Compound & System & Method & Remark & Continuum solvation part of the Gibbs energy barrier at 25 °C [kJ/mol] & Zero-point part of the Gibbs energy barrier at 25 °C [kJ/mol] & Thermal enthalpy part of the Gibbs energy barrier at 25 °C [kJ/mol] & Entropic (-TΔS) part of the Gibbs energy barrier at 25 °C [kJ/mol] \\
\hline
aqueous reaction of the OH⁻ ion with HfF$_3$–OSi(OH)$_3$ (a molecular model of hafnium silicate) to cleave the Hf–O linkage & hydrolysis reaction, 3 additional explicit waters, etchant concentration 1 mol/L & ωB97M-V/SMD//B3LYP-D4 & this method missed its lab check; the metal has fewer neighbors than in many solids, so may react far more easily than its film; the metal may hold too few waters; ωB97M-V's barriers on metals are below measured ones; forms with a further bridge, which can be much lower, were left out & 11.6 & -7.7 & 1.3 & -4.4 \\